Computed values

pristine TiN(100), surface Ti atom (bonded to 5 N and H; 0.1 Å below the adsorbate-free surface's top heavy atom) beside intact adsorbed SiHCl3, coverage 0.86 per nm² / PBEsol ΔSCF on r2SCAN+rVV10 geometries (remark: its lab check passed, but had no case like this; its calibration, in a metal, may not carry over; at best metastable, as a reacted form is lower) / Ti 2p3/2 BE (vs. E_F, one-point calibration to experiment): 454.72 eV
o-phase Hf0.5Zr0.5O2 MIM stack (TiN(111) electrodes, O excess of 5.6 atoms nm⁻²), Ti atom (bonded to 3 N at 1.98 to 2.09 Å, 2 O at 2.17 to 2.18 Å and 1 Cl at 2.43 Å; bonded to the added Cl; in the electrode's outer plane that the polarization points away from) at Cl on O's site (1.6 Å into the orthorhombic Hf0.5Zr0.5O2 from the electrode's outer plane that the polarization points away from) in a stack / LAK ΔSCF on r2SCAN geometries (remark: atoms' shifts narrowly missed their lab check; one small model of the interface; the oxide has a head-to-head domain wall) / Ti 2p3/2 BE (vs. E_F, calibrated to one measured line): 454.50 eV / Ti 2p binding energy shift with respect to the average peak position within the electrode without the defect: -0.52 eV
pristine RuAl(110), Ti atom (in Br3Ti; bonded to 3 Br, and to Ru and 2 Al of the surface) of reacted TiBr4 (split into Br3Ti (on Al and Ru) and Br (on Ru)), coverage 1.00 per nm² / r2SCAN ΔSCF on r2SCAN+rVV10 geometries (remark: its lab check passed, but had no case like this; its calibration, in a metal, may not carry over; other products may be lower; less sure for a transition metal in a compound) / Ti 2p3/2 BE (vs. E_F, one-point calibration to experiment): 454.57 eV
bare (001) surface of C54-TiSi2, surface Ti atom (bonded to H and 8 Si; 0.1 Å below the adsorbate-free surface's top heavy atom) beside intact adsorbed acetone, coverage 0.64 per nm² / PBEsol ΔSCF on r2SCAN+rVV10 geometries (remark: its lab check passed, but had no case like this; the thin slab distorts; the surface is metastable, as it has a lower form; its calibration, in a metal, may not carry over) / Ti 2p3/2 BE (vs. E_F, one-point calibration to experiment): 453.69 eV
bare, unpassivated (101) surface of the anatase polymorph of TiO2, surface Ti atom (bonded to 6 O; 1.4 Å below the surface's top heavy atom; one of 6 alike) / PBEsol ΔSCF on r2SCAN+rVV10 geometries (remark: its calibration, in a metal, may not carry over; less sure for a transition metal in a compound) / Ti 2p3/2 ionization potential (IP, relative to vacuum, aligned to one experimental line): 463.06 eV
amorphous Al2O3 between TiN(001) electrodes with 5.2 more O per nm², Ti atom (bonded to 6 N at 2.11 to 2.17 Å; 4.3 Å into the electrode from the electrode's outer plane) in a stack / LAK ΔSCF on r2SCAN geometries (remark: atoms' shifts narrowly missed their lab check; one small model of the interface; the stack has a lower, rebuilt form) / Ti 2p3/2 BE (vs. E_F, calibrated to one measured line): 454.91 eV / E_B(Ti 2p) − mean E_B(Ti 2p, electrode interior): 0.00 eV
Si3N4(0001) (β phase, NH2: 6.0 nm⁻², NH: 6.0 nm⁻²), Ti atom (bonded to 4 O, and to N of the surface) of intact adsorbed Ti(OiPr)4, coverage 0.67 per nm² / HSE06 ΔSCF on r2SCAN+rVV10 geometries (remark: its lab check passed, but had no case like this; its calibration, in a metal, may not carry over; less sure, as electrons probably drifted into a level that the hole pulls down; less sure for a transition metal in a compound) / Ti 2p3/2 BE (vs. E_vac of the adsorbate-free surface, one-point calibration to experiment): 461.38 eV
pair of (001) TiN electrodes separated by amorphous HfO2 and amorphous SiO2 (stack enriched in O by 1.7 atoms/nm²), Ti atom (bonded to 1 O at 2.02 Å and 5 N at 2.03 to 2.22 Å; bonded to the added O; in the electrode's outer plane against the amorphous HfO2) at interstitial O (2.0 Å into the amorphous HfO2 from the electrode's outer plane) in a stack / r2SCAN ΔSCF (remark: atoms' shifts narrowly missed their lab check; one small model of the interface; includes a wider rearrangement of the stack; atoms move off their sites) / Ti 2p3/2 BE (vs. E_F, calibrated to one measured line): 455.65 eV / Ti 2p binding energy shift with respect to the average peak position within the electrode without the defect: 0.52 eV
adsorbate-free Mo (110) facet, Ti atom (in Cl2Ti; bonded to 2 Cl, and to 4 Mo of the surface) of reacted TiCl4 (split into Cl2Ti (on Mo) and 2 × Cl (on Mo)), coverage 0.89 per nm² / PBEsol ΔSCF on r2SCAN+rVV10 geometries (remark: its lab check passed, but had no case like this; its calibration, in a metal, may not carry over; other products may be lower; less sure for a transition metal in a compound) / Ti 2p3/2 BE (vs. E_F, one-point calibration to experiment): 454.15 eV
hydroxylated alpha-phase Al2O3 (0001) with 15.3 × 10¹⁴ bridging OH groups per cm², Ti atom (in Cl2Ti; bonded to 2 Cl, and to 3 O of the surface) of the adsorbed product of the step O-H* + O-TiCl3* → (O)2TiCl2* + HCl (earlier: TiCl4 binds at O-H and loses Cl as HCl), coverage 0.73 per nm² / r2SCAN ΔSCF on r2SCAN+rVV10 geometries (remark: its lab check passed, but had no case like this; its calibration, in a metal, may not carry over; the product may have lower forms; less sure, as electrons probably drifted into a level that the hole pulls down; less sure for a transition metal in a compound) / Ti 2p3/2 BE (vs. E_vac of the adsorbate-free surface, one-point calibration to experiment): 461.51 eV
amorphous HfO2 between Ti3AlC(001) electrodes, Ti atom (bonded to 1 O at 1.99 Å, 1 C at 2.08 Å, 3 Al at 2.97 to 3.18 Å and 2 Hf at 2.99 to 3.16 Å; in the electrode's outer plane) in a stack / r2SCAN ΔSCF (remark: atoms' shifts narrowly missed their lab check; one small model of the interface; the stack's own moments are left out) / Ti 2p3/2 BE (vs. E_F, calibrated to one measured line): 454.42 eV / E_B(Ti 2p) − mean E_B(Ti 2p, electrode interior): 0.19 eV
Si(100)-(2×1), with one H on each dimer atom, Ti atom (in C6H18N3Ti; bonded to 3 N, and to Si of the surface) of the adsorbed product of the step Si-H* + Ti(NMe2)4 → Si-Ti(NMe2)3* + HNMe2, coverage 0.85 per nm² / r2SCAN ΔSCF on r2SCAN+rVV10 geometries (remark: its lab check passed, but had no case like this; its calibration, in a metal, may not carry over; the product may have lower forms; less sure for a transition metal in a compound) / Ti 2p3/2 BE (vs. E_vac of the adsorbate-free surface, one-point calibration to experiment): 460.28 eV
gaseous titanium tetrabromide (TiBr4), Ti atom (bonded to 4 Br), isolated molecule / PBEsol ΔSCF on r2SCAN+rVV10 geometries (remark: its calibration, in a metal, may not carry over; less sure for a transition metal in a compound) / Ti 2p3/2 ionization potential (IP, relative to vacuum, aligned to one experimental line): 463.76 eV
bare Ti(0001), surface Ti atom (bonded to 9 Ti; level with the surface's top heavy atom; one of 16 alike) / r2SCAN ΔSCF on r2SCAN+rVV10 geometries (remark: its lab check passed, but had no case like this) / Ti 2p3/2 BE (vs. E_F, one-point calibration to experiment): 453.67 eV / Ti 2p3/2 binding energy shift relative to the substrate peak: -0.06 eV / Ti 2p3/2 CLS in the initial-state approximation, relative to the substrate peak: 0.13 eV / final-state term of ΔE_B(Ti 2p3/2) relative to the substrate peak: -0.19 eV
m-phase HfO2(010) film between TiN(001) contacts with 3.7 added oxygen atoms per square nanometer, Ti atom (bonded to 5 N at 1.94 to 2.15 Å; 2.3 Å from the defect's centre; in the electrode's outer plane) at an O vacancy (2.0 Å into the monoclinic HfO2(010) from the electrode's outer plane) in a stack / r2SCAN ΔSCF (remark: atoms' shifts narrowly missed their lab check; one small model of the interface; a lower structure may be missing) / Ti 2p3/2 BE (vs. E_F, calibrated to one measured line): 455.13 eV / Ti 2p binding energy shift with respect to the average peak position within the electrode without the defect: 0.16 eV
O(2×2)/Ru(0001) surface with hcp-site O at 1/4 ML coverage, Ti atom (in Cl3Ti; bonded to 3 Cl, and to 2 O and Ru of the surface) of the adsorbed product of the step TiCl4 → TiCl3* + Cl*, coverage 0.99 per nm² / r2SCAN ΔSCF on r2SCAN+rVV10 geometries (remark: its lab check passed, but had no case like this; its calibration, in a metal, may not carry over; the product may have lower forms; less sure for a transition metal in a compound) / Ti 2p3/2 BE (vs. E_F, one-point calibration to experiment): 455.58 eV
amorphous SiO2 between TiN(001) electrodes with 1.7 more O per nm², Ti atom (bonded to 4 N at 2.08 to 2.12 Å; 2.1 Å from the defect's centre; 2.1 Å into the electrode from the electrode's outer plane) at an N vacancy (4.2 Å into the electrode from the electrode's outer plane) in a stack / r2SCAN ΔSCF (remark: atoms' shifts narrowly missed their lab check; one small model of the interface) / Ti 2p3/2 BE (vs. E_F, calibrated to one measured line): 454.46 eV / Ti 2p binding energy shift with respect to the average peak position within the electrode without the defect: -0.64 eV
amorphous ZrO2 layer between (001)-oriented TiN electrodes, Ti atom (bonded to 6 N at 2.09 to 2.13 Å; 4.2 Å into the electrode from the electrode's outer plane) in a stack / r2SCAN ΔSCF (remark: atoms' shifts narrowly missed their lab check; one small model of the interface; the stack has a lower, rebuilt form) / Ti 2p3/2 BE (vs. E_F, calibrated to one measured line): 455.14 eV / E_B(Ti 2p) − mean E_B(Ti 2p, electrode interior): 0.00 eV
bare Ir(111), Ti atom (bonded to 4 N, and to Ir of the surface) of intact adsorbed Ti(NMe2)4, coverage 0.98 per nm² / PBEsol ΔSCF on r2SCAN+rVV10 geometries (remark: its lab check passed, but had no case like this; its calibration, in a metal, may not carry over; less sure for a transition metal in a compound) / Ti 2p3/2 BE (vs. E_F, one-point calibration to experiment): 455.04 eV